Simulation summary

## Mg4HgPbSe4Te2 (Cm), -1.5% biaxial strain in the (010) plane
GGA-PBEsol results
electron effective mass: 0.20 electron masses

## SnPb2S2Te (P-3m1, No. 164)
r²SCAN results
remark: doubtful
electron effective mass: 0.14 electron masses

## GaAlSb2 (Pmm2)
r²SCAN results
remark: doubtful
electron effective mass: 0.08 electron masses

## C2H6Hg (P2_1/c, No. 14)
r2SCAN+D3(BJ)-ATM results
electron effective mass: 0.80 electron masses

## W3S2Se2Te2 (P3m1, No. 156), external pressure of 1.5 GPa
TASK results
electron effective mass: 0.59 electron masses

## Zn2PbCs2S4 (C2/m, No. 12), under biaxial strain of -0.8% in the (001) plane
LDA results
electron effective mass: 0.49 electron masses

## CuBaSbTe3 (P2_1/m, No. 11)
GGA-PBEsol results
electron effective mass: 0.19 electron masses

## FeRb2Se2 (Ibam, No. 72)
GGA-PBEsol results
remark: doubtful
electron effective mass: 1.33 electron masses

## C26H8Br2F14N2O4 (P-1, No. 2), external pressure of 2 GPa
r2SCAN+rVV10 results
electron effective mass: 2.14 electron masses

## C14H8N2 (P2_1, No. 4), external pressure of 1.5 GPa
LDA results
remark: doubtful: this method may have relaxed the cell to another structure than the given one
electron effective mass: 2.15 electron masses

## MgCd3S2TeSe (Pm), on the lattice of MgZn3S2TeSe
LDA results
electron effective mass: 0.15 electron masses

## Sn2AgLiTe2F2 (P-4m2, No. 115)
r²SCAN results
electron effective mass: 0.25 electron masses